ZrTiPdIn [P4mm] | DFT (PBEsol) (remark: doubtful) | ⟨v<sub>F</sub>⟩ 2.782 10⁵ m/s
NiPdAgIn [Pmmm] | optB88-vdW (remark: doubtful) | ⟨v<sub>F</sub>⟩ 4.530 10⁵ m/s
BaY [P6<sub>3</sub>/mmc] | HISS+SOC (remark: doubtful) | ⟨v<sub>F</sub>⟩ 2.244 10⁵ m/s
NbGa [Cmcm] | DFT (PBEsol) | ⟨v<sub>F</sub>⟩ 4.495 10⁵ m/s
VWNbRu [F-43m] | HSE06 hybrid DFT (remark: doubtful) | ⟨v<sub>F</sub>⟩ 3.127 10⁵ m/s
ZnRh<sub>2</sub>In [Fm-3m] | DFT (PBEsol) (remark: doubtful) | ⟨v<sub>F</sub>⟩ 6.729 10⁵ m/s
Hf<sub>2</sub>CdC [R-3m] | r2SCAN meta-GGA (remark: doubtful) | ⟨v<sub>F</sub>⟩ 4.539 10⁵ m/s
CaMgCu [I4mm] | HSE06 hybrid DFT | ⟨v<sub>F</sub>⟩ 5.814 10⁵ m/s | G<sub>VRH</sub> 22.83 GPa | Young's modulus E in the Hill approximation 56.70 GPa | C11 66.05 GPa | C12 22.36 GPa | C13 24.74 GPa
ZrMo [P4/nmm] | vdW-DF-cx (remark: doubtful) | ⟨v<sub>F</sub>⟩ 3.876 10⁵ m/s
MgSn [P-6m2] | r2SCAN meta-GGA (remark: doubtful) | ⟨v<sub>F</sub>⟩ 12.28 10⁵ m/s
CsCl-type iron monosilicide, +1% isotropic strain within the (001) plane | r2SCAN meta-GGA (remark: doubtful) | ⟨v<sub>F</sub>⟩ 1.564 10⁵ m/s
BaGeSb [P-6m2], lattice fixed to that of BaGeAs | MS2 (remark: doubtful) | ⟨v<sub>F</sub>⟩ 6.962 10⁵ m/s
Ba<sub>3</sub>La [Pm-3m] | DFT (PBEsol) | ⟨v<sub>F</sub>⟩ 3.379 10⁵ m/s | direction-averaged Drude plasma frequency 3.529 eV | direction-averaged resistivity scaling figure of merit (ρ<sub>0λ</sub>) 16.13 10⁻¹⁶ Ω m²
lanthanum dibromide [R3m], +2.4% biaxial strain parallel to (0001), zero out-of-plane strain | HSE06+D3(BJ) | ⟨v<sub>F</sub>⟩ 1.470 10⁵ m/s | strain energy per atom 7.988 meV per atom | direction-averaged in-plane stress σ<sub>ip</sub> (positive for tension) 1.587 GPa
Pt<sub>2</sub>CdAl [P4/mmm] | r2SCAN meta-GGA (remark: doubtful) | ⟨v<sub>F</sub>⟩ 7.388 10⁵ m/s
Sr<sub>2</sub>Y [I4/mmm], lattice fixed to that of Sr<sub>2</sub>Ca | DFT-LDA | ⟨v<sub>F</sub>⟩ 1.427 10⁵ m/s